Compound & Symmetry & System & Functional & Remark & Result \\
\hline
ZrSn(BO3)2 & R-3, no. 148 & - & HSE06 & - & calculated least direct gap 4.65 eV; calculated band gap with spin-orbit coupling 4.54 eV \\
HgBeS2 & I-42d, no. 122 & v_S^× defect & r²SCAN & - & change of the net moment by a vacancy 0.00 μB \\
Ca8Mn15NiSb16 & Cm, no. 8 & - & r2SCAN+rVV10 & - & bulk modulus 48 GPa \\
ZnInSbSe & R3m, no. 160 & - & r2SCAN+rVV10 & - & magnetic moment 0.00 μB per atom \\
monoclinic Ga2O3 & - & - & HSE06 & - & complexity factor of the electrons in HSE06 1; electron mass in HSE06, in the lightest direction 0.27 mₑ; electron mass in HSE06, in the heaviest direction 0.28 mₑ; assured complexity factor of the electrons in HSE06 1; assured density-of-states mass of the electrons in HSE06 0.27 mₑ; least vertical distance from the electrons' band to the next, near its edge, in HSE06, up to 5 eV 3.40 eV \\
NdTaO4 & C2/c & - & HSE06 & 4f levels left out & calculated band gap 5.67 eV \\
Ta4AlC3 MAX phase & - & compare: mixture & LDA against the same mixture relaxed again & - & energy in LDA above the mixture of its competing phases 1 meV per atom \\
spessartine (Mn3Al2Si3O12) & - & v_O^× defect, O-rich chemical potentials & r2SCAN+U & - & formation energy 6.38 eV \\